First-principles data

Calculations on an O atom (in C4H12NO3Si; bonded to 2 O; accepting an H bond from O) of the adsorbed product of the step O-SiH2(NHtBu)* + O3 → O-SiH(NHtBu)(OOOH)* (earlier: SiH2(NHtBu)2 binds at O-H and loses NHtBu as tBuNH2) on OH-terminated α-cristobalite SiO2(101) bearing 4.9 single Si–OH groups per square nanometer (surface coverage 0.61 nm⁻²) with r²SCAN ΔSCF on r²SCAN+rVV10 geometries (remark: its lab check passed, but had no case like this; the product may have lower forms; less sure, as electrons probably drifted into a level that the hole pulls down) yield an EB(O 1s) (adsorbate-free surface E_vac = 0, calibrated to one experimental line) of 541.04 eV, a ΔEB(O 1s) relative to the substrate line of 3.07 eV and an O 1s final-state shift vs. the substrate line of -0.24 eV.